Simulation summary

formula & symmetry & functional & remark & mixing energy relative to NbMo$_2$CrN$_2$ and NbW$_2$CrN$_2$ in the P4mm structure [meV per atom] \\
\hline
CrMoN$_2$NbW & P4mm & SCAN+rVV10 & doubtful: it includes the strain energy of another functional's geometry & -8.569 \\